Compound	Symmetry	Theory	Remark	Mixing energy relative to MgCdSn2O6 and MgCdGe2O6 in the R3 structure [meV atom⁻¹]
rhombohedral SnCdMgGeO6	R3, No. 146	r2SCAN+rVV10	doubtful: it includes the strain energy of another functional's geometry	13.41